At the r²SCAN+rVV10 level, NaW3Te3 (C2/m, No. 12) shows an atomic volume of 26.9 Å^3/atom.

According to DFT-r2SCAN, Sc2GaAl5 (Pmmm) has a shear modulus G of 77 GPa and a modulus of elasticity of 181 GPa.